Simulation summary

amorphous InGaZnO4, O atom (bonded to 3 In and 1 Zn; 3.44 Å from the defect) at an O vacancy holding one H (charge +1; as H on metal; the missing O was bonded to 1 In, 1 Ga and 1 Zn; nearest metals Ga at 2.0 Å, Zn at 2.0 Å, In at 2.5 Å, Zn at 3.2 Å and In at 3.4 Å)
functional: LAK on r²SCAN geometries
remark: such values missed their lab check; a learned potential made the glass
NQCC C_Q for ¹⁷O: 3.98 MHz

the gas-phase dissociative ionization e⁻ + GeFI3 → GeFI2 + I⁺ + 2 e⁻
functional: PBE0-D3(BJ)//ωB97X-D3(BJ)
remark: not checked against measurements
reaction threshold energy from thermochemistry at 0 K: 12.76 eV